NbW2MoS8 in P3m1, -1.5% biaxial strain in the (0001) plane | r²SCAN+D3(BJ) | ε<sub>zz</sub> (z normal to the (0001) plane): 0.493 %